Mg-Sc-Ni compound Mg2Sc3Ni2, (110) surface slab, film thickness ~11 Å, plane indexed on the ordered lattice, Cd replacing the outermost Mg atoms
functional: DFT (r2SCAN)
density of states within about 0.2 eV of the Fermi level: 0.873 states/eV per atom
spin polarisation near the Fermi level: 13.03 %
largest spin moment on one atom: 0.522 μB

VPO5, sheet
functional: MGGAC
electron affinity: 6.2 eV